{"compound": "gas-phase ligand exchange Ir(hfac)(CO)2 + Si2H6 → IrH(CO)2 + CF3C(O)CHC(CF3)OSiH2SiH3", "system": "hfac: hexafluoroacetylacetonate", "method": "PBE0-D3(BJ)//ωB97X-D3(BJ)", "remark": "not checked against measurements; DFT didn't confirm the whole path; part of the path wasn't followed, so the barrier may be higher", "transition-state enthalpy at 298 K (relative to the separated reactants, singlet path, step 1 of 2) [kJ/mol]": 59.0}
{"compound": "sulfur adatom on aluminum (110)", "method": "r2SCAN+rVV10", "remark": "this method missed its lab check on barriers; a lower route may have been missed", "hopping diffusion barrier in the easiest direction [eV]": 0.469, "hopping diffusion barrier in the second easiest direction [eV]": 0.565}
{"compound": "amorphous HfO2 on amorphous InGa3Zn2O8", "system": "O vacancy with added 2 F (charge 0; 2.4 Å into the amorphous InGa3Zn2O8 from the interface; nearest its centre are F at 1.0 Å, F at 1.4 Å and Ga at 1.6 Å) in a stack", "method": "PBEsol on HSE06 geometries", "remark": "atoms' shifts narrowly missed their lab check; one small model of the interface", "initial-state Ga 2p binding-energy shift caused by the defect (one atom 1.6 Å from the defect's centre) [eV]": 0.18, "initial-state Ga 2p binding-energy shift caused by the defect (one atom 2.3 Å from the defect's centre) [eV]": 0.31, "initial-state O 1s binding-energy shift caused by the defect (one atom 2.5 Å from the defect's centre) [eV]": 0.26, "initial-state O 1s binding-energy shift caused by the defect (one atom 2.7 Å from the defect's centre) [eV]": -0.08, "initial-state In 3d binding-energy shift caused by the defect (one atom 2.7 Å from the defect's centre) [eV]": 0.14, "initial-state O 1s binding-energy shift caused by the defect (one atom 2.9 Å from the defect's centre, the 3rd highest in value of 3 sorts there) [eV]": -0.12}
{"compound": "non-crystalline In–Ga–Zn oxide with [In]:[Ga]:[Zn] = 3:1:2", "system": "O atom (bonded to 2 In and 2 Zn; to 1 In and 3 Zn without the defect; 2.92 Å from the defect) at interstitial H (charge -1; as a hydroxyl; nearest metals In at 2.5 Å, In at 2.6 Å, Zn at 2.6 Å, Zn at 2.7 Å and Zn at 2.7 Å)", "method": "DFT (r2SCAN)", "remark": "not checked against measurements; a learned potential made the glass; metals trap two of the electrons, and in HSE06 such forms are almost never as stable as charge +1; includes a lasting rearrangement of the glass; without the cell's charged background, about 0.2 eV higher per unit of positive charge; with the core hole its sign may differ", "initial-state O 1s binding-energy shift (relative to its element's mean in the defect-free film) [eV]": -0.21, "initial-state O 1s binding-energy shift (relative to the same atom without the defect) [eV]": -0.15}
{"compound": "bcc W Σ9 (114)[1-10] symmetrical tilt grain boundary containing P", "system": "interstitial segregant, 4.69 atoms/nm² of boundary", "method": "LAK + Landauer transport", "remark": "the same calculation in r2SCAN missed its lab check on pure metals' clean boundaries; the solute changed the boundary's structure; may not be converged", "specific resistance added to the clean boundary's [fΩ m²]": 0.67, "specific resistance [fΩ m²]": 2.21, "mean electron reflection probability [%]": 62.9, "Landauer conductance per area [×10¹⁵ S/m²]": 0.2841}
{"compound": "zinc-blende ZnS", "system": "substitutional Ti impurity at the Zn site (Ti(Zn)), charge +2, atom: S with 1 Ti at 2.29 Å and 3 Zn at 2.46 Å, 2.3 Å from the defect", "method": "r2SCAN ΔSCF", "remark": "such values missed their lab check, which had only other elements", "core-level S 2p binding-energy shift (relative to the perfect crystal) [eV]": 1.10, "initial-state part of the S 2p shift (relative to the perfect crystal) [eV]": 1.29, "final-state (screening) part of the S 2p shift (relative to the perfect crystal) [eV]": -0.19}
{"compound": "gaseous PtCp(OH)", "system": "name: (cyclopentadienyl)(hydroxo)platinum", "method": "G0W0@ωB97X-D3(BJ)//ωB97X-D3(BJ)", "remark": "not checked against measurements", "binding energy of occupied level 1 (counted from the highest, with levels of like energy grouped) [eV]": 8.0, "binding energy of occupied level 2 (counted from the highest, with levels of like energy grouped) [eV]": 9.0, "binding energy of occupied level 3 (counted from the highest, with levels of like energy grouped) [eV]": 9.2, "binding energy of occupied level 4 (counted from the highest, with levels of like energy grouped) [eV]": 9.6, "binding energy of occupied level 5 (counted from the highest, with levels of like energy grouped) [eV]": 10.1, "binding energy of occupied level 6 (counted from the highest, with levels of like energy grouped) [eV]": 12.0}
{"compound": "Al3Ir", "space_group": "P6_3/mmc", "system": "free-standing wire, 0.85 nm across and running along [2-1-10],, 16-atom Al12Ir4 repeat unit", "method": "RPBE on rescaled r2SCAN geometries", "remark": "not checked against measurements; partly reconstructed from the ideal cut", "excess energy over the bulk crystal (0 K) [eV/atom]": 0.606, "excess energy per nominal surface area (0 K) [J/m²]": 1.33}
{"compound": "chd ligand loss on Ru(10-11) (Ru(C6H6)(chd)* → Ru(C6H6)* + chd*)", "system": "chd: 1,3-cyclohexadiene", "method": "harmonic transition-state theory on r2SCAN+rVV10//rev-vdW-DF2", "remark": "the same calculation in rev-vdW-DF2 missed its lab check on barriers; an adsorbate's ring lies on the surface, and has nearly left its metal; the path may rise further; only an estimate, as no saddle converged", "log10 of the backward rate constant in s⁻¹ (300 °C, per site at unit coverages)": -27.0}
{"compound": "reactant complex for gas-phase oxidative addition of N2H4 to RhH(CO)3 to give RhH(NH2)2(CO)3", "system": "singlet state", "method": "ωB97M-V//ωB97X-D3(BJ)", "remark": "not checked against measurements", "enthalpy at 298 K relative to the separated reactants [kJ/mol]": -46.3}
{"compound": "bare AlN(10-10)", "system": "C atom (bonded to H and 2 C; C-C 1.39 to 1.41 Å; one of 2 alike) of adsorbed HfCp(NMe2)3 (with a ligand detached from its metal), coverage 0.59 per nm²", "method": "PBEsol ΔSCF on r2SCAN+rVV10 geometries", "remark": "not checked against measurements; partly dissociated, with a bond stretched by over 18%; at best metastable, as a reacted form is lower", "core-level C 1s binding-energy shift (relative to C bonded to H, 2 C and Hf in gaseous HfCp(NMe2)3) [eV]": -0.60}
{"compound": "hydroxylated α-Al2O3(0001) surface with 15.3 bridging OH groups per nm²", "system": "surface O atom (bonded to 2 Al, and to Ta of the adsorbate; accepting an H bond from O; level with the adsorbate-free surface's top heavy atom) beside the adsorbed product of the step O-H* + Ta(NtBu)(NEt2)3 → O-Ta(NtBu)(NEt2)2* + HNEt2, at a coverage of 0.73/nm²", "method": "r2SCAN ΔSCF on r2SCAN+rVV10 geometries", "remark": "its lab check passed, but had no case like this; the product may have lower forms", "core-level O 1s binding energy (from the vacuum level of the adsorbate-free surface, calibrated to one measured line) [eV]": 533.62, "core-level O 1s binding-energy shift (relative to the substrate's own line) [eV]": -0.62, "initial-state part of the O 1s shift (relative to the substrate's own line) [eV]": -0.25, "final-state (screening) part of the O 1s shift (relative to the substrate's own line) [eV]": -0.37}